Formula; Case; Theory; Remark; Result
HCHO adsorbed on Ni/Si-terminated NiSi(010) (axes b < a < c); -; RPBE//rev-vdW-DF2; the same calculation in rev-vdW-DF2 missed its lab check; "adsorption energy, with more negative values meaning stronger binding -1.70 eV; reaction energy to form it from the gases CH4, H2O and H2 0.67 eV"
CH3I adsorbed on Al/Sc-terminated Al3Sc(111); -; RPBE//rev-vdW-DF2; the same calculation in rev-vdW-DF2 missed its lab check; "adsorption energy, with more negative values meaning stronger binding -0.23 eV; reaction energy to form it from the gases CH4, HI and H2 0.51 eV"
NH3/rutile SnO2(110), hydroxylated (terminal OH: 4.7 nm⁻², bridging OH: 4.7 nm⁻²); molecularly adsorbed at 0.78 per nm²; HSE06-D3//r2SCAN+rVV10; "not checked against measurements; depends on the slab's thickness; at best metastable, as a reacted form is lower in r2SCAN+rVV10"; Ead (negative values indicate attraction to the surface) -0.58 eV
SiCl4 adsorbed on amorphous SiO2 with 4.1 F per nm²; molecularly adsorbed at 0.69 per nm²; ωB97M-V//r2SCAN+rVV10; "not checked against measurements; one small patch, and a learned potential made the glass; the surface is metastable, as it has a lower form"; Ead (negative values indicate attraction to the surface) -0.54 eV
TaCl5 adsorbed on the clean, buckled-dimer Ge(100)-p(2×2) surface; molecularly adsorbed at 0.78 per nm²; r2SCAN+rVV10; this method missed its lab check; Ead (negative values indicate attraction to the surface) -1.77 eV
MoCl5 adsorbed on bare monoclinic HfO2(-111); coverage 0.76 per nm², intact; HSE06-D3//r2SCAN+rVV10; "not checked against measurements; at best metastable, as a reacted form is lower in r2SCAN+rVV10"; Ead (negative values indicate attraction to the surface) -3.81 eV
freestanding MoS2 monolayer with adsorbed C2H6; molecularly adsorbed at 0.72 per nm²; r2SCAN+rVV10; not checked against measurements; Ead (negative values indicate attraction to the surface) -0.19 eV
Ir(MeCp)(chd) adsorbed on Ir(111) precovered with 3.7 NH per nm²; 1.61 nm² cell, chd: 1,3-cyclohexadiene; rev-vdW-DF2; "this method missed its lab check on clean surfaces; the search may have missed a lower arrangement of the layer"; adsorption energy, with more negative values meaning stronger binding -0.94 eV
H2 over chlorinated rutile TiO2(110) bearing Cl at 2.6 nm⁻² in terminal and 2.6 nm⁻² in bridging sites; molecularly adsorbed at 0.87 per nm²; RPBE-D3//r2SCAN+rVV10; "not checked against measurements; depends on the slab's thickness"; Ead (negative values indicate attraction to the surface) -0.17 eV
CO2 on hydroxylated wz-ZnO(10-10) (3.0 terminal OH, 3.0 bridging OH, 3.0 H2O per nm²); molecularly adsorbed at 0.75 per nm²; rev-vdW-DF2//r2SCAN+rVV10; "not checked against measurements; at best metastable, as a reacted form is lower in r2SCAN+rVV10"; Ead (negative values indicate attraction to the surface) -0.27 eV
Si2H6 adsorbate on dimerized Si0.5Ge0.5(100), 2×1 reconstruction, every dimer atom carrying exactly one Cl; molecularly adsorbed at 0.82 per nm²; HSE06-D3//r2SCAN+rVV10; "not checked against measurements; one random arrangement of the alloy; at best metastable, as a reacted form is lower in r2SCAN+rVV10"; Ead (negative values indicate attraction to the surface) -0.31 eV
SiMe3Cl adsorbed on Ru(0001), with a full layer of H in fcc hollows; molecularly adsorbed at 0.99 per nm²; r2SCAN+rVV10 in VASP; not checked against measurements; Ead (negative values indicate attraction to the surface) -0.44 eV
adsorbed SiH4 on Si(110):H with every surface Si site bearing one H; molecularly adsorbed at 0.80 per nm²; ωB97M-V//r2SCAN+rVV10; not checked against measurements; Ead (negative values indicate attraction to the surface) -0.19 eV
ZrCl4 adsorbed on the clean Si-Co-Si-terminated CoSi2(111) surface; molecularly adsorbed at 0.91 per nm²; vdW-DF2; "not checked against measurements; at best metastable, as a reacted form is lower in r2SCAN+rVV10"; Ead (negative values indicate attraction to the surface) -0.31 eV
SiMe3F adsorbed on hydroxylated monoclinic ZrO2(-111), with 4.5 bridging OH per nm²; coverage 0.75 per nm², intact; ωB97M-V//r2SCAN+rVV10; "not checked against measurements; at best metastable, as a reacted form is lower in r2SCAN+rVV10"; Ead (negative values indicate attraction to the surface) -0.89 eV
adsorbed HCOOH on hydroxylated hexagonal-phase La2O3(0001) with a hydroxyl density of 10.0 OH nm⁻²; molecularly adsorbed at 0.83 per nm²; HSE06-D3//r2SCAN+rVV10; "not checked against measurements; one of several forms of this termination; the surface is metastable, as it has a lower form; at best metastable, as a reacted form is lower in r2SCAN+rVV10; a bond of the surface opens"; Ead (negative values indicate attraction to the surface) -0.68 eV
CH3OH adsorbed on Al-terminated Al3Ti(110); -; RPBE//rev-vdW-DF2; the same calculation in rev-vdW-DF2 missed its lab check; "adsorption energy, with more negative values meaning stronger binding -0.25 eV; reaction energy to form it from the gases CH4, H2O and H2 1.04 eV"
OH on the TiN(111) surface passivated by a complete layer of NH where the next N layer would be; molecularly adsorbed at 1.08 per nm²; RPBE; "not checked against measurements; an idealized termination; a bond of the surface opens"; Ead (negative values indicate attraction to the surface) -2.85 eV
H2O adsorbed on diamond(111), with one H on each top C atom; coverage 1.14 per nm², intact; ωB97M-V//r2SCAN+rVV10; not checked against measurements; Ead (negative values indicate attraction to the surface) -0.12 eV
SiMe3(OMe) adsorbed on W(110), with half a layer of O in threefold hollows (2×1); molecularly adsorbed at 0.88 per nm²; rev-vdW-DF2; "not checked against measurements; at best metastable, as a reacted form is lower in r2SCAN+rVV10"; Ead (negative values indicate attraction to the surface) -0.67 eV
HF on the unpassivated, W-terminated (0001) surface of WC; molecularly adsorbed at 1.14 per nm²; rev-vdW-DF2; the same calculation in r2SCAN+rVV10 missed its lab check; Ead (negative values indicate attraction to the surface) -0.37 eV
EtOH adsorbed on β-Si3N4(0001) with 6.0 OH and 6.0 NH per nm²; molecularly adsorbed at 0.67 per nm²; RPA@PBEsol//r2SCAN+rVV10; "not checked against measurements; the surface is metastable, as it has a lower form"; Ead (negative values indicate attraction to the surface) -0.63 eV
Si2H6 on unpassivated C54-TiSi2(001); molecularly adsorbed at 0.64 per nm²; RPBE; "not checked against measurements; may include a relaxation of the slab itself; partly dissociated, with a bond stretched by over 18%; the thin slab distorts; the surface is metastable, as it has a lower form; at best metastable, as a reacted form is lower in r2SCAN+rVV10"; Ead (negative values indicate attraction to the surface) -0.63 eV
adsorbed IrCl(CO)3 on the Si-terminated (011) facet of IrSi (axes chosen so that b < a < c); -; r2SCAN+rVV10//rev-vdW-DF2; "the same calculation in rev-vdW-DF2 missed its lab check; some starts fell apart, so it may be short-lived"; "adsorption energy, with more negative values meaning stronger binding -3.44 eV; formation energy with Ir(s), CH4(g), H2O(g), HCl(g) and H2(g) as reference species 3.75 eV"
1,2,4-triazole adsorbed on 4H-SiC(0001), with one OH on each top Si atom; molecularly adsorbed at 1.02 per nm²; r2SCAN+rVV10; "not checked against measurements; an idealized termination"; Ead (negative values indicate attraction to the surface) -0.58 eV
Al(C2H5)F2 on the Al/Co-terminated (110) surface of CoAl; -; optB88-vdW//rev-vdW-DF2; the same calculation in rev-vdW-DF2 missed its lab check; "adsorption energy, with more negative values meaning stronger binding -1.85 eV; ΔE_form (ref. Al(s), CH4(g), HF(g), H2(g)) -3.40 eV"
CO adsorbed on Mo(110) precovered with 8.9 CO per nm²; 1.12 nm² cell; RPBE//rev-vdW-DF2; the same calculation in rev-vdW-DF2 missed its lab check on clean surfaces; "adsorption energy, with more negative values meaning stronger binding -0.84 eV; weakening of adsorption relative to the clean surface (positive if weaker) 0.61 eV"
atomic O adsorbed on fluorinated α-Al2O3(0001), with 5.1 terminal F and 5.1 bridging F per nm²; surface coverage 0.73 /nm²; r2SCAN+rVV10; "not checked against measurements; a bond of the surface opens"; "Ead (negative values indicate attraction to the surface) -1.33 eV; E(adsorbate/surface) − E(surface) − ½E(O2) 1.50 eV"
pyrrole adsorbed on Co(0001), with a full layer of H in fcc hollows; coverage 1.19 per nm², intact; r2SCAN+rVV10; not checked against measurements; Ead (negative values indicate attraction to the surface) -0.52 eV
atomic F adsorbed on θ-TaN(0001), with a full layer of NH in the places of the next N; surface coverage 1.12 /nm²; r2SCAN+rVV10; "not checked against measurements; an idealized termination; at best metastable, as a reacted form is lower in r2SCAN+rVV10; a bond of the surface opens"; "Ead (negative values indicate attraction to the surface) -3.50 eV; E(adsorbate/surface) − E(surface) − ½E(F2) -2.64 eV"
clean MgO(100) with adsorbed N2O; molecularly adsorbed at 0.71 per nm²; rev-vdW-DF2//r2SCAN+rVV10; -; Ead (negative values indicate attraction to the surface) -0.22 eV
Hf(NMe2)4 adsorbed on amorphous Si2N2O with 1.7 NH2, 3.4 OH and 3.4 NH per nm²; molecularly adsorbed at 0.85 per nm²; r2SCAN+rVV10; "not checked against measurements; one small patch, and a learned potential made the glass; the surface is metastable, as it has a lower form"; Ead (negative values indicate attraction to the surface) -1.38 eV